Q: What does r²SCAN give for MoWGeSi (Pmm2)?
A: The mass per unit volume is 10.30 g cm⁻³, the average nearest-neighbour interatomic distance is 2.528 Å, the lattice parameter a is 3.171 Å, the b-axis length is 3.514 Å, the unit cell dimension c is 5.505 Å and the average Ge-site bond length (6 nearest neighbors) is 2.560 Å.

Q: What does PBEsol give for CaSrF₄ (P4/mmm)?
A: The mass per unit volume is 3.850 g cm⁻³, the average nearest-neighbour interatomic distance is 2.400 Å, the avg. distance from Ca to its 8 NNs is 2.386 Å and the avg. distance from Sr to its 8 NNs is 2.466 Å.